First-principles data

compound  case  method  remark  relative energy of substitutional B, referenced to the most stable B state there [eV]  ΔE(B_i) relative to the most stable B state there [eV]
migration of boron in the plane of the coincidence interface between Rh(111) and the N-terminated (111) face of TiN  commensurate 16:13 interface supercell, rotated 13.9°, TiN strained -0.4%/-0.4%  PBEsol  the same calculation in r2SCAN missed its lab check; an idealized interface  0.66  0.00
diffusion of B along the (101̄1)[12̄10] symmetric tilt GB in hcp Ru  -  RPBE  the same calculation in r2SCAN missed its lab check  0.45  0.00